First-principles data

- yttrium niobate (No. 44): PBEsol (remark: doubtful) reciprocal of the direction-averaged inverse hole effective mass 4.726 m₀
- chromium oxybromide, 2D form, with the lattice vectors of CrOCl: HSE06 largest on-site spin moment 2.904 Bohr magnetons
- Zn6SeS2Te3 (No. 157), (0001) in-plane biaxial strain of +1.6%: PBEsol strain energy 4.357 meV/atom, average in-plane stress (tensile positive) 1.779 GPa
- Cd2SSe, 2D form: PBEsol in-plane ⟨Y2D⟩ 64.64 N/m
- Sr3SbCl3 (No. 221): HSE03 theoretical energy gap 2.15 eV
- As4S3Te3 (R3m): PBE+D3(BJ) cell volume per atom 23.2 Å³ per atom
- Ga4SbN3 (P-43m): CHGNet 0.3.0 (machine-learned potential) cell volume per atom 15.9 Å³ per atom
- YScTi2O7 (C2), +2% uniaxial strain along [100]: SevenNet-l3i5 (machine-learned potential) strain energy 1.926 meV/atom, uniaxial tensile stress (negative in compression) 2.135 GPa
- LaSb5O12 (No. 166), (0001) in-plane biaxial strain of +1.2%: HSEsol theoretical energy gap 4.32 eV
- intermetallic Ni4AgCoSn2 (No. 160): PBEsol N(E) within ~0.2 eV of EF 0.950 states/eV per atom, spin polarization near EF -30.98 %, largest on-site spin moment 0.752 Bohr magnetons
- intermetallic IrCuHg2 (No. 123): PBE (remark: doubtful) unit-cell edge length c 7.088 Å
- Au2PbSnO4 (P-3m1): WC cell volume per atom 17.1 Å³ per atom